Formula, Space group, Theory, Remark, Energy of formation [eV/atom]
Sc₄N₂O₃, C2/m, r²SCAN+D3(BJ)-ATM, doubtful: it includes the strain energy of another functional's geometry, -3.0
YZrSnC, P63mc, HSE06, -, -0.8